Computed values

Q: What does HSE06 on r²SCAN geometries give for a Zn atom (bonded to 4 O; to 5 O without the defect; 2.42 Å from the defect) at an O vacancy (charge 0; the missing O was bonded to 1 In, 1 Ga and 1 Zn; nearest metals Ga at 1.8 Å, In at 2.1 Å, Zn at 2.4 Å, Ga at 2.8 Å and Ga at 3.2 Å) in amorphous InGaZnO4 (remark: such values missed their lab check; a learned potential made the glass; it may ionize in a larger cell)?
A: The zinc-67 quadrupolar coupling C_Q is 41.3 MHz.